Computed values

compound & space group & functional & result \\
\hline
CrHf2S4 & C2/m & r2SCAN meta-GGA & nearest neighbours (Cr–S) 2.48 Å; nearest neighbours (Hf–S) 2.53 Å \\
MgIn2S4 & P-1 & r2SCAN+rVV10 & nearest neighbours (Mg–S) 2.41 Å; nearest neighbours (In–S) 2.43 Å \\
Li2CuRuF8 & Cmmm & r2SCAN meta-GGA & nearest neighbours (Cu–F) 1.85 Å; nearest neighbours (Ru–F) 1.87 Å; nearest neighbours (Li–F) 1.94 Å \\
AcZrAsO2 & Cmcm & r2SCAN meta-GGA & nearest neighbours (Zr–O) 2.04 Å; nearest neighbours (Ac–O) 2.60 Å; nearest neighbours (Zr–As) 2.77 Å \\
C9H10ClCuNO3P & P-1 & r2SCAN+rVV10 & nearest neighbours (N–Cu) 1.91 Å; nearest neighbours (H–Cl) 2.06 Å \\
Ti2V2Zn & I4/mmm & r2SCAN meta-GGA & nearest neighbours (V–V) 2.60 Å; nearest neighbours (Ti–V) 2.71 Å; nearest neighbours (Ti–Zn) 2.73 Å \\
CuMn(PO4)2 & P1 & r2SCAN+U & nearest neighbours (P–O) 1.50 Å; nearest neighbours (Mn–O) 1.83 Å; nearest neighbours (Cu–O) 1.91 Å \\
RaOsF6 & R-3m & r2SCAN meta-GGA & nearest neighbours (Os–F) 1.95 Å; nearest neighbours (Ra–F) 2.86 Å \\
Pd2PtCu2 & Cmmm & r2SCAN meta-GGA & nearest neighbours (Pd–Cu) 2.63 Å; nearest neighbours (Pt–Cu) 2.64 Å \\
PdAg3 & Pm-3m & r2SCAN meta-GGA & nearest neighbours (Pd–Ag) 2.86 Å \\
Sr2SnS3 & Immm & r2SCAN+rVV10 & nearest neighbours (Sn–S) 2.97 Å; nearest neighbours (Sr–S) 2.97 Å \\
KPuMo2O8 & P-3m1 & r2SCAN meta-GGA & nearest neighbours (Mo–O) 1.72 Å; nearest neighbours (Pu–O) 2.32 Å; nearest neighbours (K–O) 2.85 Å \\
Mn3Pt4Zn & Pmmm & r2SCAN meta-GGA & nearest neighbours (Mn–Pt) 2.70 Å; nearest neighbours (Pt–Zn) 2.70 Å \\
Hf3Co8Au & P3m1 & r2SCAN meta-GGA & nearest neighbours (Co–Co) 2.38 Å; nearest neighbours (Hf–Co) 2.75 Å; nearest neighbours (Co–Au) 2.82 Å \\
ordered K0.8Na0.2F & R-3m & r2SCAN meta-GGA & nearest neighbours (Na–F) 2.43 Å; nearest neighbours (K–F) 2.63 Å \\
Sc2Pd3Si2 & Pbam & r2SCAN meta-GGA & nearest neighbours (Pd–Si) 2.44 Å; nearest neighbours (Sc–Si) 2.82 Å \\